Compound & System & Theory & Remark & Isotropic hyperfine constant A$_{iso}$ of ¹¹⁵In [MHz] & Principal ¹¹⁵In hyperfine coupling constant of least magnitude [MHz] & Principal ¹¹⁵In hyperfine coupling constant of intermediate magnitude [MHz] & A$_{max}$(¹¹⁵In) (hyperfine principal value of largest magnitude) [MHz] \\
\hline
underdense amorphous InGaZnO$_{4}$ of density 5.53 g/cm³ & In atom (neighbours O at 2.08, 2.13, 2.14, 2.25, 2.27 and 2.36 Å; nearest metal Ga at 2.79 Å; 4.49 Å from the defect) at an O vacancy (charge +1; the missing O was bonded to 2 In and 2 Zn; nearest metals In at 1.9 Å, In at 2.2 Å, Zn at 2.4 Å, Zn at 3.1 Å and Zn at 3.6 Å) & HSE06 on r2SCAN geometries & not checked against measurements; a learned potential made the glass; this method's Ga and In couplings were 30 to 70% too small in two measured radicals; the isotropic part lacks core polarization; this form is never the stable one in HSE06 & 84.9 & 84.0 & 84.4 & 86.3 \\